KAsF6 (R-3); r²SCAN+rVV10; static dielectric constant: 5
HgGaBSe4 (Pc); r²SCAN+rVV10; static dielectric constant: 12
CaV2O6 (C2/m); r²SCAN+rVV10; static dielectric constant: 12 [observed: static permittivity = 10.2 (monoclinic, ceramic, microwave frequency, 95.5% dense)]
LiCaMgSiN3 (C2/m); r2SCAN meta-GGA; static dielectric constant: 14
Na2NiF6 (P321); r2SCAN meta-GGA; static dielectric constant: 6
YO(IO3) (Pca21); r2SCAN meta-GGA; static dielectric constant: 13
BiAsTe2Se (R3m); r²SCAN+rVV10; static dielectric constant: 182
WMo4Te4Se6 (Cm); r2SCAN meta-GGA; static dielectric constant: 13